an O vacancy in amorphous In-Ge oxide (In:Ge = 5:1), 23 sampled sites that can trap electrons, Fermi level at the conduction band minimum | HSE06 (remark: a learned potential made the glass; not checked against measurements) | fraction of sites with stable charge state +2: 87 % | fraction of sites with stable charge state 0: 13 %
HfO<sub>2</sub> (amorphous, 6.7 surface OH per nm²), surface Hf atom (bonded to 6 O, and to F of the adsorbate; 3.3 Å below the adsorbate-free surface's top heavy atom; one of 2 alike) beside intact adsorbed TaF5, at a coverage of 0.84/nm² | r2SCAN ΔSCF on r2SCAN+rVV10 geometries (remark: its lab check passed, but had no case like this; one small patch, and a learned potential made the glass; its calibration, in a metal, may not carry over; less sure for a transition metal in a compound) | Hf 4f7/2 core-level binding energy (CLBE, from the surface's pre-adsorption vacuum level, aligned to one measured peak): 20.78 eV